Relaxed structures from a DFT study of interstitial B at the Si core of the basal 30° Shockley partial in SiC (P63mc)

They can include metastable forms and reference structures, such as a clean host or a free molecule. Learned potentials proposed many of the starting structures, and made any amorphous part.

The defect in the perfect supercell (BC448Si448, charge +2, net moment 1 μB), relaxed in r2SCAN:
897
Lattice="18.6574 -20.1532 -1.5388 18.6574 20.1532 1.5388 0 0 12.3107" pbc="T T T"
Si 17.758 -17.625 0
C 17.769 -15.736 0
Si 15.987 -15.111 0
Si 21.319 -15.1 0
C 15.992 -13.226 0
C 21.323 -13.221 0
Si 14.213 -12.595 0
Si 19.543 -12.588 0
Si 24.879 -12.585 0
C 14.215 -10.701 0
C 19.546 -10.698 0
C 24.877 -10.697 0
Si 10.662 -10.082 0
Si 15.991 -10.075 0
Si 21.322 -10.071 0
Si 26.655 -10.071 0
C 10.662 -8.192 0
C 15.991 -8.188 0
C 21.322 -8.186 0
C 26.654 -8.186 0
Si 7.111 -7.574 -0.001
Si 12.439 -7.561 0
Si 17.768 -7.556 0
Si 23.099 -7.553 0
Si 28.431 -7.555 0
C 7.112 -5.675 -0.001
C 12.437 -5.664 0
C 17.768 -5.662 0
C 23.099 -5.661 0
C 28.431 -5.662 0
Si 5.336 -5.077 -0.007
Si 10.663 -5.045 0
Si 15.992 -5.039 0
Si 21.322 -5.037 0
Si 26.653 -5.037 0
Si 31.982 -5.04 0
C 5.34 -3.18 -0.016
C 10.656 -3.151 0.001
C 15.989 -3.151 0
C 21.322 -3.15 0
C 26.654 -3.15 0
C 31.985 -3.151 0
Si 3.562 -2.594 0.013
Si 8.883 -2.532 0
Si 14.215 -2.521 0
Si 19.545 -2.519 0
Si 24.876 -2.519 0
Si 30.206 -2.52 0
C 8.855 -0.628 0.008
C 14.211 -0.626 0.001
C 19.544 -0.625 0
C 24.877 -0.625 0
C 30.209 -0.625 0
C 35.534 -0.627 -0.002
Si 10.661 0.001 0.005
Si 15.992 -0.002 0
Si 21.322 -0.002 0
Si 26.653 -0.002 0
Si 31.981 -0.001 -0.001
C 3.615 -0.648 0.105
C 18.656 -18.263 1.539
Si 20.415 -17.605 1.55
C 15.104 -15.739 1.539
C 20.433 -15.728 1.541
Si 18.649 -15.104 1.54
C 13.327 -13.228 1.539
C 18.657 -13.223 1.539
C 23.988 -13.221 1.538
Si 16.877 -12.591 1.539
Si 22.211 -12.586 1.539
C 11.55 -10.703 1.539
C 16.88 -10.7 1.539
C 22.211 -10.697 1.539
Si 13.326 -10.079 1.539
Si 18.656 -10.073 1.539
Si 23.988 -10.07 1.539
C 7.998 -8.196 1.539
C 13.326 -8.189 1.539
C 18.657 -8.187 1.539
C 23.988 -8.186 1.539
C 29.319 -8.187 1.539
Si 9.775 -7.567 1.539
Si 15.104 -7.558 1.539
Si 20.434 -7.554 1.539
Si 25.765 -7.554 1.539
C 9.773 -5.667 1.539
C 15.102 -5.663 1.539
C 20.433 -5.662 1.539
C 25.765 -5.662 1.539
C 31.096 -5.663 1.539
Si 8 -5.06 1.539
Si 13.327 -5.041 1.539
Si 18.657 -5.038 1.539
Si 23.988 -5.037 1.539
Si 29.318 -5.039 1.539
C 7.992 -3.159 1.539
C 13.323 -3.151 1.539
C 18.656 -3.15 1.539
C 23.988 -3.15 1.539
C 29.32 -3.15 1.539
Si 6.205 -2.595 1.539
Si 11.55 -2.524 1.539
Si 16.88 -2.52 1.539
Si 22.211 -2.519 1.539
Si 27.541 -2.519 1.539
Si 32.869 -2.521 1.539
B 4.441 -0.884 1.539
C 0.855 -0.634 1.539
C 6.094 -0.649 1.539
C 11.541 -0.626 1.539
C 16.878 -0.625 1.539
C 22.211 -0.625 1.539
C 27.543 -0.625 1.539
C 32.873 -0.626 1.539
Si 8.007 0.022 1.539
Si 13.328 -0.001 1.539
Si 18.657 -0.002 1.539
Si 23.988 -0.002 1.539
Si 29.318 -0.002 1.539
Si 34.641 0.001 1.539
Si 2.525 0.093 1.539
C 2.656 1.921 1.539
C 7.981 1.892 1.539
C 13.323 1.886 1.539
C 18.656 1.886 1.539
C 23.988 1.886 1.539
C 29.32 1.887 1.539
C 34.649 1.888 1.539
Si 4.442 2.542 1.539
Si 9.782 2.525 1.539
Si 15.105 2.518 1.539
Si 20.434 2.517 1.539
Si 25.764 2.516 1.539
Si 31.093 2.519 1.539
C 4.443 4.419 1.539
C 9.77 4.414 1.539
C 15.102 4.412 1.539
C 20.433 4.411 1.539
C 25.765 4.411 1.539
C 31.096 4.412 1.539
Si 13.329 5.039 1.539
Si 18.657 5.034 1.539
Si 23.987 5.033 1.539
Si 29.317 5.035 1.539
Si 8.003 5.054 1.539
C 7.997 6.933 1.539
C 13.326 6.926 1.539
C 18.656 6.923 1.539
C 23.988 6.922 1.539
C 29.319 6.924 1.539
Si 11.552 7.56 1.539
Si 16.88 7.554 1.539
Si 22.211 7.55 1.539
Si 27.541 7.552 1.539
C 16.879 9.449 1.539
C 22.211 9.447 1.539
C 27.543 9.448 1.539
C 11.55 9.453 1.539
Si 13.327 10.076 1.539
Si 18.656 10.068 1.539
Si 23.988 10.064 1.539
C 13.327 11.964 1.539
C 18.656 11.96 1.539
C 23.989 11.957 1.538
Si 15.103 12.593 1.539
Si 20.432 12.58 1.537
C 15.104 14.489 1.539
C 20.432 14.479 1.536
Si 18.653 15.102 1.538
C 18.655 16.999 1.537
Si 16.873 17.628 1.537
C 3.615 -0.648 2.973
Si 17.76 -17.628 3.081
C 17.769 -15.738 3.078
Si 15.987 -15.112 3.078
Si 21.321 -15.099 3.081
C 15.992 -13.226 3.078
C 21.323 -13.22 3.078
Si 14.213 -12.595 3.078
Si 19.543 -12.588 3.078
Si 24.879 -12.586 3.078
C 14.215 -10.702 3.078
C 19.545 -10.698 3.078
C 24.877 -10.697 3.077
Si 10.662 -10.082 3.078
Si 15.991 -10.076 3.078
Si 21.322 -10.071 3.078
Si 26.655 -10.072 3.078
C 10.662 -8.192 3.078
C 15.991 -8.188 3.078
C 21.322 -8.186 3.078
C 26.654 -8.186 3.078
Si 7.111 -7.574 3.079
Si 12.439 -7.561 3.078
Si 17.768 -7.556 3.078
Si 23.099 -7.554 3.078
Si 28.431 -7.555 3.078
C 7.112 -5.675 3.079
C 12.437 -5.664 3.078
C 17.768 -5.662 3.078
C 23.099 -5.661 3.078
C 28.431 -5.662 3.078
Si 5.336 -5.077 3.085
Si 10.663 -5.045 3.078
Si 15.992 -5.039 3.078
Si 21.322 -5.037 3.078
Si 26.653 -5.037 3.078
Si 31.982 -5.04 3.078
C 5.34 -3.18 3.094
C 10.656 -3.151 3.077
C 15.99 -3.151 3.078
C 21.322 -3.15 3.078
C 26.654 -3.15 3.078
C 31.985 -3.151 3.078
Si 3.562 -2.594 3.065
Si 8.883 -2.532 3.078
Si 14.215 -2.521 3.078
Si 19.545 -2.519 3.078
Si 24.876 -2.519 3.078
Si 30.206 -2.52 3.078
C 8.855 -0.628 3.07
C 14.211 -0.626 3.077
C 19.544 -0.625 3.078
C 24.877 -0.625 3.078
C 30.209 -0.625 3.078
C 35.534 -0.627 3.08
Si 10.661 0.001 3.073
Si 15.992 -0.002 3.078
Si 21.322 -0.002 3.078
Si 26.653 -0.002 3.078
Si 31.981 -0.001 3.079
Si 37.289 0.006 3.088
C 5.336 1.921 3.087
C 10.656 1.887 3.077
C 15.99 1.886 3.078
C 21.322 1.886 3.078
C 26.654 1.886 3.078
C 31.985 1.887 3.078
Si 7.128 2.549 3.087
Si 12.442 2.52 3.078
Si 17.769 2.517 3.078
Si 23.099 2.516 3.078
Si 28.429 2.517 3.078
Si 33.756 2.521 3.079
C 7.11 4.426 3.078
C 12.436 4.413 3.078
C 17.767 4.412 3.078
C 23.099 4.411 3.078
C 28.431 4.412 3.078
Si 10.665 5.043 3.079
Si 15.993 5.036 3.078
Si 21.322 5.033 3.078
Si 26.652 5.033 3.078
Si 31.981 5.038 3.078
Si 5.334 5.054 3.08
C 10.661 6.927 3.077
C 15.991 6.924 3.078
C 21.322 6.923 3.078
C 26.654 6.923 3.078
Si 8.888 7.565 3.078
Si 14.216 7.557 3.078
Si 19.545 7.551 3.078
Si 24.876 7.55 3.078
Si 30.206 7.555 3.078
C 19.545 9.448 3.078
C 24.877 9.447 3.078
C 8.885 9.455 3.078
C 14.215 9.451 3.078
Si 10.663 10.079 3.078
Si 15.992 10.072 3.078
Si 21.322 10.065 3.078
Si 26.655 10.066 3.078
C 15.992 11.963 3.078
C 21.322 11.958 3.078
Si 12.438 12.596 3.078
Si 17.767 12.588 3.078
Si 23.1 12.577 3.078
C 17.769 14.487 3.078
C 23.1 14.479 3.078
Si 15.989 15.109 3.078
Si 21.314 15.077 3.078
C 15.993 17.002 3.078
C 21.305 16.974 3.078
Si 19.531 17.609 3.078
Si 5.401 0.094 3.196
C 18.663 -18.267 4.614
Si 20.43 -17.628 4.621
C 15.105 -15.74 4.617
C 20.437 -15.739 4.615
Si 18.654 -15.11 4.617
C 13.327 -13.228 4.617
C 18.658 -13.226 4.617
C 23.989 -13.221 4.617
Si 16.878 -12.593 4.617
Si 22.211 -12.587 4.618
C 11.55 -10.703 4.617
C 16.881 -10.701 4.616
C 22.211 -10.698 4.617
Si 13.326 -10.079 4.617
Si 18.656 -10.073 4.617
Si 23.988 -10.071 4.617
C 7.997 -8.195 4.618
C 13.326 -8.19 4.617
C 18.657 -8.187 4.617
C 23.988 -8.186 4.616
C 29.319 -8.187 4.617
Si 9.775 -7.565 4.617
Si 15.104 -7.558 4.617
Si 20.433 -7.554 4.617
Si 25.765 -7.554 4.617
C 9.774 -5.666 4.617
C 15.102 -5.663 4.617
C 20.433 -5.662 4.616
C 25.765 -5.662 4.616
C 31.096 -5.663 4.617
Si 8.001 -5.053 4.619
Si 13.328 -5.041 4.617
Si 18.657 -5.038 4.616
Si 23.988 -5.037 4.617
Si 29.318 -5.039 4.617
C 7.998 -3.155 4.619
C 13.324 -3.151 4.616
C 18.656 -3.15 4.616
C 23.988 -3.15 4.617
C 29.32 -3.15 4.617
Si 6.228 -2.545 4.626
Si 11.55 -2.523 4.616
Si 16.88 -2.52 4.616
Si 22.211 -2.519 4.616
Si 27.541 -2.519 4.617
Si 32.869 -2.521 4.618
C 0.912 -0.628 4.597
C 6.236 -0.634 4.645
C 11.539 -0.626 4.612
C 16.878 -0.625 4.616
C 22.21 -0.625 4.617
C 27.543 -0.625 4.617
C 32.874 -0.626 4.618
Si 2.66 0.022 4.626
Si 8.018 0.006 4.631
Si 13.326 -0.001 4.614
Si 18.657 -0.002 4.616
Si 23.988 -0.002 4.617
Si 29.318 -0.002 4.617
Si 34.643 0 4.62
C 2.675 1.892 4.605
C 7.997 1.891 4.619
C 13.323 1.887 4.616
C 18.656 1.886 4.616
C 23.988 1.886 4.617
C 29.32 1.887 4.617
C 34.65 1.887 4.617
Si 9.782 2.526 4.62
Si 15.105 2.518 4.616
Si 20.434 2.517 4.617
Si 25.764 2.516 4.617
Si 31.093 2.519 4.617
Si 4.442 2.55 4.635
C 4.442 4.426 4.619
C 9.773 4.416 4.617
C 15.102 4.412 4.616
C 20.433 4.411 4.617
C 25.765 4.411 4.617
C 31.096 4.412 4.617
Si 13.329 5.039 4.617
Si 18.657 5.034 4.617
Si 23.987 5.033 4.617
Si 29.317 5.035 4.617
Si 8.003 5.051 4.621
C 7.997 6.932 4.617
C 13.326 6.926 4.616
C 18.656 6.923 4.617
C 23.988 6.922 4.617
C 29.319 6.924 4.617
Si 11.552 7.56 4.617
Si 16.88 7.554 4.617
Si 22.211 7.55 4.617
Si 27.541 7.552 4.617
C 16.879 9.45 4.617
C 22.211 9.447 4.617
C 27.543 9.448 4.617
C 11.55 9.453 4.616
Si 13.327 10.076 4.617
Si 18.656 10.068 4.617
Si 23.988 10.064 4.617
C 13.327 11.964 4.617
C 18.656 11.96 4.617
C 23.989 11.957 4.617
Si 15.103 12.593 4.617
Si 20.432 12.58 4.619
C 15.104 14.489 4.617
C 20.432 14.479 4.62
Si 18.653 15.102 4.618
C 18.655 16.999 4.618
Si 16.873 17.628 4.618
C 3.563 -0.628 6.136
Si 17.766 -17.632 6.155
C 17.771 -15.74 6.155
Si 15.989 -15.113 6.155
Si 21.324 -15.107 6.155
C 15.993 -13.227 6.155
C 21.323 -13.225 6.155
Si 14.214 -12.596 6.155
Si 19.544 -12.59 6.155
Si 24.88 -12.586 6.155
C 14.215 -10.702 6.155
C 19.546 -10.7 6.155
C 24.877 -10.697 6.155
Si 10.662 -10.082 6.156
Si 15.991 -10.076 6.155
Si 21.322 -10.071 6.155
Si 26.655 -10.071 6.155
C 10.662 -8.191 6.156
C 15.992 -8.189 6.155
C 21.322 -8.186 6.155
C 26.654 -8.186 6.155
Si 7.109 -7.568 6.156
Si 12.439 -7.561 6.156
Si 17.768 -7.556 6.155
Si 23.099 -7.554 6.155
Si 28.431 -7.555 6.155
C 7.108 -5.668 6.156
C 12.438 -5.665 6.156
C 17.768 -5.662 6.155
C 23.099 -5.661 6.155
C 28.431 -5.662 6.155
Si 5.333 -5.055 6.157
Si 10.665 -5.045 6.156
Si 15.992 -5.039 6.155
Si 21.322 -5.037 6.155
Si 26.653 -5.037 6.155
Si 31.983 -5.04 6.156
C 5.332 -3.156 6.158
C 10.662 -3.153 6.156
C 15.99 -3.151 6.155
C 21.322 -3.15 6.155
C 26.654 -3.15 6.155
C 31.986 -3.151 6.156
Si 3.558 -2.534 6.153
Si 8.892 -2.526 6.158
Si 14.216 -2.521 6.155
Si 19.545 -2.519 6.155
Si 24.876 -2.519 6.155
Si 30.206 -2.52 6.156
C 8.888 -0.627 6.159
C 14.21 -0.625 6.154
C 19.544 -0.625 6.155
C 24.877 -0.625 6.155
C 30.21 -0.625 6.156
C 35.55 -0.626 6.151
Si 0.005 0.001 6.156
Si 5.336 0.007 6.175
Si 10.67 0.001 6.158
Si 15.992 -0.002 6.154
Si 21.322 -0.002 6.155
Si 26.653 -0.002 6.155
Si 31.983 -0.001 6.157
C 5.334 1.892 6.157
C 10.662 1.888 6.156
C 15.99 1.887 6.155
C 21.321 1.886 6.155
C 26.654 1.886 6.155
C 31.986 1.887 6.156
Si 7.115 2.531 6.16
Si 12.443 2.521 6.156
Si 17.769 2.517 6.155
Si 23.099 2.516 6.155
Si 28.429 2.517 6.156
Si 33.758 2.52 6.157
C 7.109 4.419 6.155
C 12.438 4.414 6.156
C 17.767 4.412 6.155
C 23.099 4.411 6.155
C 28.431 4.412 6.156
Si 10.666 5.043 6.157
Si 15.993 5.036 6.155
Si 21.322 5.033 6.155
Si 26.652 5.033 6.156
Si 31.982 5.038 6.156
Si 5.335 5.053 6.159
C 10.662 6.928 6.155
C 15.991 6.925 6.155
C 21.322 6.923 6.155
C 26.654 6.923 6.156
Si 8.888 7.565 6.156
Si 14.216 7.557 6.155
Si 19.545 7.552 6.155
Si 24.876 7.55 6.156
Si 30.206 7.555 6.156
C 19.545 9.448 6.156
C 24.877 9.447 6.156
C 8.885 9.455 6.155
C 14.215 9.451 6.155
Si 10.663 10.079 6.155
Si 15.992 10.073 6.155
Si 21.322 10.065 6.156
Si 26.654 10.067 6.156
C 15.992 11.963 6.156
C 21.322 11.957 6.157
Si 12.438 12.596 6.156
Si 17.767 12.589 6.156
Si 23.099 12.578 6.158
C 17.769 14.488 6.157
C 23.099 14.478 6.159
Si 15.989 15.11 6.156
Si 21.322 15.093 6.157
C 15.993 17.001 6.157
C 21.326 16.995 6.154
Si 19.547 17.621 6.152
C 18.663 -18.267 7.696
Si 20.43 -17.628 7.69
C 15.105 -15.74 7.694
C 20.437 -15.739 7.695
Si 18.654 -15.11 7.694
C 13.327 -13.228 7.694
C 18.658 -13.226 7.694
C 23.989 -13.221 7.693
Si 16.878 -12.593 7.694
Si 22.211 -12.587 7.693
C 11.55 -10.703 7.694
C 16.881 -10.701 7.694
C 22.211 -10.698 7.694
Si 13.327 -10.079 7.694
Si 18.656 -10.073 7.694
Si 23.988 -10.071 7.694
C 7.997 -8.193 7.694
C 13.327 -8.19 7.694
C 18.657 -8.187 7.694
C 23.988 -8.186 7.694
C 29.319 -8.187 7.694
Si 9.775 -7.564 7.694
Si 15.104 -7.558 7.694
Si 20.433 -7.554 7.694
Si 25.765 -7.554 7.694
C 9.773 -5.666 7.694
C 15.103 -5.663 7.694
C 20.433 -5.662 7.694
C 25.765 -5.662 7.694
C 31.096 -5.663 7.694
Si 8 -5.049 7.694
Si 13.328 -5.042 7.694
Si 18.657 -5.038 7.694
Si 23.988 -5.037 7.694
Si 29.318 -5.039 7.694
C 7.997 -3.153 7.694
C 13.326 -3.152 7.694
C 18.655 -3.15 7.694
C 23.988 -3.15 7.694
C 29.32 -3.151 7.694
Si 6.225 -2.53 7.694
Si 11.554 -2.523 7.694
Si 16.88 -2.52 7.694
Si 22.21 -2.519 7.694
Si 27.541 -2.519 7.694
Si 32.872 -2.521 7.694
C 0.897 -0.627 7.694
C 6.222 -0.628 7.694
C 11.55 -0.626 7.694
C 16.877 -0.625 7.694
C 22.21 -0.625 7.694
C 27.543 -0.625 7.694
C 32.881 -0.625 7.694
Si 2.661 0.002 7.694
Si 8.005 0.003 7.694
Si 13.331 -0.001 7.694
Si 18.656 -0.002 7.694
Si 23.988 -0.002 7.694
Si 29.318 -0.001 7.694
Si 34.654 -0.001 7.694
C 2.671 1.886 7.694
C 7.998 1.889 7.694
C 13.326 1.887 7.694
C 18.655 1.886 7.694
C 23.988 1.886 7.694
C 29.319 1.887 7.694
C 34.654 1.886 7.694
Si 4.444 2.531 7.694
Si 9.78 2.524 7.694
Si 15.106 2.519 7.694
Si 20.434 2.517 7.694
Si 25.764 2.516 7.694
Si 31.093 2.519 7.694
C 4.444 4.418 7.694
C 9.773 4.416 7.694
C 15.103 4.413 7.694
C 20.433 4.411 7.694
C 25.765 4.411 7.694
C 31.096 4.412 7.694
Si 8.002 5.047 7.694
Si 13.33 5.039 7.694
Si 18.657 5.034 7.694
Si 23.987 5.033 7.694
Si 29.317 5.035 7.694
C 7.997 6.93 7.694
C 13.327 6.926 7.694
C 18.657 6.924 7.694
C 23.988 6.922 7.694
C 29.319 6.924 7.694
Si 11.553 7.561 7.694
Si 16.881 7.554 7.694
Si 22.211 7.55 7.694
Si 27.542 7.552 7.694
C 22.211 9.447 7.695
C 27.543 9.448 7.695
C 11.55 9.453 7.694
C 16.88 9.45 7.694
Si 13.328 10.076 7.694
Si 18.657 10.07 7.694
Si 23.989 10.066 7.695
C 13.327 11.965 7.694
C 18.657 11.962 7.694
C 23.989 11.958 7.695
Si 15.103 12.593 7.695
Si 20.433 12.585 7.695
C 15.104 14.489 7.695
C 20.435 14.487 7.696
Si 18.656 15.107 7.694
C 18.663 17.003 7.693
Si 16.88 17.63 7.694
Si 17.76 -17.628 9.23
C 17.769 -15.738 9.233
Si 15.987 -15.112 9.232
Si 21.321 -15.099 9.23
C 15.992 -13.226 9.233
C 21.323 -13.22 9.232
Si 14.213 -12.595 9.233
Si 19.543 -12.588 9.232
Si 24.879 -12.586 9.232
C 14.215 -10.702 9.233
C 19.545 -10.698 9.233
C 24.877 -10.697 9.233
Si 10.662 -10.082 9.233
Si 15.991 -10.076 9.233
Si 21.322 -10.071 9.233
Si 26.655 -10.072 9.233
C 10.662 -8.191 9.233
C 15.992 -8.188 9.233
C 21.322 -8.186 9.233
C 26.653 -8.186 9.233
Si 7.109 -7.568 9.233
Si 12.44 -7.561 9.233
Si 17.768 -7.556 9.233
Si 23.099 -7.554 9.233
Si 28.431 -7.555 9.233
C 7.108 -5.668 9.233
C 12.438 -5.665 9.233
C 17.768 -5.662 9.233
C 23.099 -5.661 9.233
C 28.431 -5.662 9.233
Si 5.333 -5.055 9.231
Si 10.665 -5.045 9.232
Si 15.992 -5.039 9.233
Si 21.322 -5.037 9.233
Si 26.653 -5.037 9.233
Si 31.983 -5.04 9.233
C 5.332 -3.156 9.231
C 10.662 -3.153 9.233
C 15.99 -3.151 9.233
C 21.322 -3.15 9.233
C 26.654 -3.15 9.233
C 31.986 -3.151 9.232
Si 3.558 -2.534 9.235
Si 8.892 -2.526 9.231
Si 14.216 -2.521 9.234
Si 19.545 -2.519 9.233
Si 24.876 -2.519 9.233
Si 30.206 -2.52 9.233
C 8.888 -0.627 9.23
C 14.21 -0.625 9.235
C 19.544 -0.625 9.233
C 24.877 -0.625 9.233
C 30.21 -0.625 9.232
C 35.55 -0.626 9.237
Si 0.005 0.001 9.233
Si 5.336 0.007 9.214
Si 10.67 0.001 9.231
Si 15.992 -0.002 9.234
Si 21.322 -0.002 9.233
Si 26.653 -0.002 9.233
Si 31.983 -0.001 9.232
C 5.334 1.892 9.232
C 10.662 1.888 9.232
C 15.99 1.887 9.233
C 21.321 1.886 9.233
C 26.654 1.886 9.233
C 31.986 1.887 9.232
Si 7.115 2.531 9.229
Si 12.443 2.521 9.232
Si 17.769 2.517 9.233
Si 23.099 2.516 9.233
Si 28.429 2.517 9.233
Si 33.758 2.52 9.232
C 7.109 4.419 9.233
C 12.438 4.414 9.233
C 17.767 4.412 9.233
C 23.099 4.411 9.233
C 28.431 4.412 9.233
Si 10.666 5.043 9.232
Si 15.993 5.036 9.233
Si 21.322 5.033 9.233
Si 26.652 5.033 9.233
Si 31.982 5.038 9.233
Si 5.335 5.053 9.229
C 10.662 6.928 9.233
C 15.991 6.925 9.233
C 21.322 6.923 9.233
C 26.654 6.923 9.233
Si 8.888 7.565 9.232
Si 14.217 7.557 9.233
Si 19.546 7.552 9.233
Si 24.877 7.55 9.233
Si 30.206 7.555 9.233
C 19.546 9.449 9.233
C 24.877 9.447 9.233
C 8.885 9.455 9.233
C 14.215 9.452 9.233
Si 10.663 10.079 9.233
Si 15.992 10.073 9.233
Si 21.323 10.067 9.233
Si 26.654 10.068 9.233
C 15.992 11.964 9.233
C 21.323 11.96 9.233
Si 12.438 12.596 9.233
Si 17.768 12.591 9.233
Si 23.1 12.584 9.233
C 17.771 14.49 9.233
C 23.1 14.485 9.233
Si 15.991 15.111 9.233
Si 21.324 15.104 9.233
C 15.996 17.003 9.233
C 21.328 17.003 9.233
Si 19.547 17.627 9.233
C 3.563 -0.628 9.253
C 6.236 -0.634 10.744
C 18.656 -18.263 10.772
Si 20.415 -17.605 10.761
C 15.104 -15.739 10.772
C 20.433 -15.728 10.77
Si 18.649 -15.104 10.771
C 13.327 -13.228 10.772
C 18.657 -13.223 10.772
C 23.988 -13.221 10.772
Si 16.877 -12.591 10.772
Si 22.211 -12.586 10.771
C 11.55 -10.703 10.772
C 16.88 -10.7 10.772
C 22.211 -10.697 10.772
Si 13.326 -10.079 10.772
Si 18.656 -10.073 10.772
Si 23.988 -10.07 10.772
C 7.997 -8.195 10.771
C 13.326 -8.19 10.772
C 18.657 -8.187 10.772
C 23.988 -8.186 10.772
C 29.319 -8.187 10.772
Si 9.775 -7.565 10.771
Si 15.104 -7.558 10.772
Si 20.434 -7.554 10.772
Si 25.765 -7.554 10.772
C 9.774 -5.666 10.771
C 15.102 -5.663 10.772
C 20.433 -5.662 10.772
C 25.765 -5.662 10.772
C 31.096 -5.663 10.772
Si 8.001 -5.053 10.77
Si 13.328 -5.041 10.772
Si 18.657 -5.038 10.772
Si 23.988 -5.037 10.772
Si 29.318 -5.039 10.772
C 7.998 -3.155 10.77
C 13.323 -3.151 10.773
C 18.656 -3.15 10.772
C 23.988 -3.15 10.772
C 29.32 -3.15 10.772
Si 6.228 -2.545 10.762
Si 11.55 -2.523 10.772
Si 16.88 -2.52 10.772
Si 22.211 -2.519 10.772
Si 27.541 -2.519 10.772
Si 32.869 -2.521 10.771
C 0.912 -0.628 10.791
C 11.539 -0.626 10.776
C 16.878 -0.625 10.772
C 22.21 -0.625 10.772
C 27.543 -0.625 10.772
C 32.874 -0.626 10.771
Si 2.661 0.021 10.763
Si 8.018 0.006 10.758
Si 13.326 -0.001 10.774
Si 18.657 -0.002 10.772
Si 23.988 -0.002 10.772
Si 29.318 -0.002 10.771
Si 34.643 0 10.769
C 2.675 1.891 10.783
C 7.997 1.891 10.77
C 13.323 1.887 10.773
C 18.656 1.886 10.772
C 23.988 1.886 10.772
C 29.32 1.887 10.772
C 34.65 1.887 10.771
Si 4.442 2.55 10.753
Si 9.782 2.526 10.768
Si 15.105 2.518 10.772
Si 20.434 2.517 10.772
Si 25.764 2.516 10.772
Si 31.093 2.519 10.771
C 4.442 4.426 10.77
C 9.773 4.416 10.771
C 15.102 4.412 10.772
C 20.433 4.411 10.772
C 25.765 4.411 10.772
C 31.096 4.412 10.772
Si 13.329 5.039 10.772
Si 18.657 5.034 10.772
Si 23.987 5.033 10.772
Si 29.317 5.035 10.772
Si 8.003 5.051 10.768
C 7.997 6.932 10.771
C 13.326 6.926 10.772
C 18.657 6.924 10.772
C 23.988 6.922 10.772
C 29.319 6.924 10.772
Si 11.552 7.56 10.772
Si 16.881 7.554 10.772
Si 22.211 7.551 10.772
Si 27.542 7.552 10.772
C 22.211 9.447 10.771
C 27.543 9.448 10.772
C 11.55 9.453 10.772
C 16.88 9.45 10.772
Si 13.327 10.076 10.772
Si 18.657 10.07 10.772
Si 23.989 10.066 10.771
C 13.327 11.964 10.772
C 18.657 11.962 10.772
C 23.989 11.958 10.771
Si 15.103 12.593 10.772
Si 20.433 12.585 10.771
C 15.104 14.489 10.771
C 20.435 14.487 10.771
Si 18.656 15.107 10.772
C 18.663 17.003 10.774
Si 16.88 17.63 10.773
Si 5.401 0.094 12.192
Si 37.289 0.006 12.301
C 5.337 1.921 12.302
C 10.656 1.887 12.311
C 15.99 1.886 12.311
C 21.322 1.886 12.311
C 26.654 1.886 12.311
C 31.985 1.887 12.31
Si 7.128 2.549 12.301
Si 12.442 2.52 12.311
Si 17.769 2.517 12.311
Si 23.099 2.516 12.311
Si 28.429 2.517 12.311
Si 33.756 2.521 12.31
C 7.11 4.426 12.31
C 12.436 4.413 12.311
C 17.767 4.412 12.311
C 23.099 4.411 12.311
C 28.431 4.412 12.311
Si 10.665 5.043 12.31
Si 15.993 5.036 12.311
Si 21.322 5.033 12.311
Si 26.652 5.034 12.311
Si 31.981 5.038 12.311
Si 5.334 5.054 12.308
C 10.661 6.927 12.311
C 15.991 6.925 12.311
C 21.322 6.923 12.311
C 26.654 6.923 12.311
Si 8.888 7.565 12.31
Si 14.216 7.557 12.311
Si 19.545 7.552 12.311
Si 24.876 7.55 12.31
Si 30.206 7.555 12.311
C 19.545 9.448 12.311
C 24.877 9.447 12.31
C 8.885 9.455 12.31
C 14.215 9.451 12.311
Si 10.663 10.079 12.311
Si 15.992 10.073 12.311
Si 21.322 10.065 12.31
Si 26.654 10.067 12.31
C 15.992 11.963 12.31
C 21.322 11.957 12.309
Si 12.438 12.596 12.311
Si 17.767 12.589 12.31
Si 23.099 12.578 12.308
C 17.769 14.488 12.31
C 23.099 14.478 12.307
Si 15.989 15.11 12.31
Si 21.322 15.093 12.309
C 15.993 17.001 12.31
C 21.326 16.995 12.312
Si 19.547 17.621 12.314
